[MACE-MPA-0 (machine-learned potential)] hexagonal Mg3BN3 (magnesium boron nitride) in P63/mmc, point defect Sb(B), 1 in 6: substitution energy = 4.08 eV
[mBEEF] tetragonal ScPt9Sn2 intermetallic in P4/mmm: density of states within about 0.4 eV of the Fermi level = 0.448 states/eV per atom
[DFT (LDA)] orthorhombic ordered Ga0.4Al0.6As0.6Sb0.4 in Imm2: hole mass (harmonic mean over directions) = 0.125 m_e
[DFT (LDA)] tetragonal In3PAsSb in P-4m2, point defect In(As)^0, 24-atom cell (remark: doubtful): net spin moment of the cell = 0.000 μB